Calculated properties

| Crystal | Space group | System | Method | Remark | Result |
|---|---|---|---|---|---|
| ZnTe | - | tungsten interstitial defect (W_i) | r2SCAN+rVV10 | this charge state isn't settled | Q_Bader(W), q = -2 0.37 e |
| AlSb | - | tungsten interstitial defect (W_i) | r2SCAN+rVV10 | - | Q_Bader(W), q = +2 -0.20 e; Q_Bader(W), q = +1 -0.48 e; Q_Bader(W), q = 0 -0.76 e; Q_Bader(W), q = -1 -1.01 e |
| bixbyite Dy2O3 | - | tungsten interstitial defect (W_i) | DFT-r2SCAN | - | Q_Bader(W), q = 0 0.62 e |
| cubic Y2O3 | Ia-3 | tungsten interstitial defect (W_i) | DFT-r2SCAN | - | Q_Bader(W), q = 0 0.56 e |
| wurtzite AlN | P63mc | interstitial W | DFT-r2SCAN | the guest may have taken a host atom's site | Q_Bader(W), q = +5 2.25 e; Q_Bader(W), q = +4 1.85 e |
| cubic CeO2 | - | tungsten substituting for cerium (W_Ce) | DFT-r2SCAN | this charge state isn't settled | Q_Bader(W), q = +3 3.09 e |